formula  system  method  remark  result
a-SiO₂ with 4.1 OH/nm²  reaction O-H* + (O)2Sn(NMe2)2* → (O)3Sn(NMe2)* + HNMe2 (later ligand exchange; following O-H* + Sn(NMe2)4 → O-Sn(NMe2)3* + HNMe2 and then O-H* + O-Sn(NMe2)3* → (O)2Sn(NMe2)2* + HNMe2; the grafted Sn is bonded to two O of the surface), cell cross-section 1.45 nm² parallel to the surface  HSE06-D3(BJ)//r2SCAN+rVV10  not checked against measurements; may be largely strain; one patch of a glass that a learned potential made  reaction energy (to the separated products) 0.65 eV; reaction energy (to the adsorbed products, before desorption) -0.75 eV; desorption energy of the gaseous product 1.40 eV
a-Al₂O₃ (7.2 OH/nm²)  reaction [C5H7O2]* + Mo(NtBu)2(NMe2)2 → NMe2* + [C5H7O2]Mo(NtBu)2(NMe2)* (Mo(NtBu)2(NMe2)2 = bis(tert-butylimido)bis(dimethylamido)molybdenum) at a full inhibitor layer of acetylacetone (enol) (bound by Hacac + OH* → C5H7O2* + H2O; 3.6 per nm²), less one molecule per cell,, cell footprint 1.11 nm²  optB88-vdW//r2SCAN+rVV10  not checked against measurements; one patch of a glass that a learned potential made; the slab has a lower form  reaction energy (from the separated reactants to the adsorbed products) 0.18 eV
AlN(0001), with NH2 on three in four of the top Al atoms and NH3 on the rest  reaction N-H* + Ru(acac)3 → N-Ru(acac)2* + Hacac (Ru(acac)3 = tris(acetylacetonato)ruthenium), 1.00 nm² cell  optB88-vdW//r2SCAN+rVV10  not checked against measurements; the polar slab has an unscreened field  reaction energy (from the separated reactants to the adsorbed products) -0.28 eV; reaction energy (from the separated reactants to the separated products) 0.43 eV; desorption energy of the gaseous product 0.70 eV
decomposition of adsorbed SiClI to adsorbed SiI and adsorbed Cl on the silicon-terminated (101̄1) face of hexagonal MoSi₂  -  r2SCAN+rVV10//rev-vdW-DF2  not checked against measurements; the surface itself rearranges  reaction energy (each species adsorbed separately) -0.52 eV
elementary step H₂* + Br* ⟶ HBr* + H* on Br-precovered Mo(110) at 3.6 Br per nm²  1.12 nm² of surface per periodic cell  r2SCAN+rVV10//rev-vdW-DF2  not checked against measurements  reaction energy (each species adsorbed separately) 1.41 eV
Cl-terminated Si(100)-(2×1), one Cl per surface dimer atom  reaction AsH3 → AsH2* + H* (opening one of the surface's Si-Si bonds), cell footprint 1.18 nm²  ωB97M-V//r2SCAN+rVV10  not checked against measurements  reaction energy (from the separated reactants to the adsorbed products) 0.17 eV
non-crystalline Si₃N₄ with 4.3 surface NH₂ and 4.3 surface NH per square nanometer  reaction N-H* + HfCl4 → N-HfCl3* + HCl at a full inhibitor layer of butyltrihydroxysilane (bound by Si(nBu)(OH)3 + NH2* → SiC4H11O3* + NH3; 3.4 per nm²), cell footprint 1.16 nm²  HSE06-D3(BJ)//r2SCAN+rVV10  not checked against measurements; its edge-sharing tetrahedra may be unusually reactive; one patch of a glass that a learned potential made; the slab has a lower form  reaction energy (from the separated reactants to the adsorbed products) 0.88 eV
decomposition of the HCl adsorbate to Cl and H adatoms on mixed Al/Sc-terminated Al₃Sc(111)  -  rev-vdW-DF2  not checked against measurements  reaction energy (each species adsorbed separately) -1.82 eV
NO* dissociation to N* and O* on the Ru(101̄1) surface  -  optB88-vdW//rev-vdW-DF2  not checked against measurements  reaction energy (each species adsorbed separately) -2.18 eV
Ir(acac)2 + H → Ir(acac) + H(acac) (all species adsorbed on Ir(111))  Hacac: acetylacetone (enol), acac: acetylacetonate  r2SCAN+rVV10//rev-vdW-DF2  this method puts whole depositions too far uphill  reaction energy (each species adsorbed separately) -0.02 eV
AlClI* → AlCl* + I* on Al/Rh-terminated RhAl(110)  -  rev-vdW-DF2  this method puts whole depositions too far uphill; a pose with a barely broken bond is lower  reaction energy (each species adsorbed separately) -0.64 eV
bare TiN(100)  reaction BuSH → SBu* + H* (by S-H scission, with the H going to the surface's N; BuSH = butanethiol), 1.16 nm² cell  optB88-vdW//r2SCAN+rVV10  not checked against measurements  reaction energy (from the separated reactants to the adsorbed products) -0.99 eV